DFT results

Calculations on monoclinic ordered GaSe0.75S0.25 (Cm, monoclinic) (Cm order with 44% unlike pairs) with r2SCAN+D3(BJ) yield an energy relative to the Cm order with 39% unlike pairs of -1.355 meV/atom.